compound & space group & system & method & remark & result \\
\hline
wurtzite GaN & - & F–vacancy complex (FN–VGa), charge +1, spin 1, about Cs symmetry, nucleus: Ga with 4 N at 1.93 to 1.94 Å, 1.93 Å from the atom with the most spin, mean of 2 alike & DD-PBE0 on HSE06 geometries & the ground state is unsure & quadrupole coupling eQVzz/h of ⁶⁹Ga 6.53 MHz; net spin on the atom (in its Voronoi cell) 0.000 electrons \\
beta-Ga2O3 & C2/m & N interstitial defect (N_{i}), charge +1, spin 1, about Cs symmetry, nucleus: Ga with 4 O at 1.83 to 1.86 Å, 3.08 Å from the atom with the most spin & DD-PBE0 on HSE06 geometries & the sign means little, as η is near 1 & quadrupole coupling eQVzz/h of ⁶⁹Ga -15.9 MHz \\
InGaZnO4 & P2/m & Sn–vacancy complex (SnIn–VZn), Ga and Zn ordered in rows, charge 0, spin 1/2, on the In site with 6 O at a mean 2.19 Å, about C1 symmetry, nucleus: Ga with 5 O at 1.86 to 2.17 Å, 1.89 Å from the atom with the most spin & r2SCAN on HSE06 geometries & this charge is never the stable one & quadrupole coupling eQVzz/h of ⁶⁹Ga -13.3 MHz; net spin on the atom (in its Voronoi cell) -0.010 electrons \\